DFT results

Within DFT (r2SCAN), orthorhombic ordered Sr2Hf0.5Ti0.5O4 (space group Pbam) is found to have an incompressibility of 123 GPa.